rev-vdW-DF2 run on Al(C₂H₅)₃ adsorbed on a RuAl(100) slab, Al-terminated and precovered with 3.1 Cp per nm², 1.61 nm² cell finished: intra-adsorbate Al–C bond length = 1.99 Å, longest C–C bond in the adsorbed species = 1.54 Å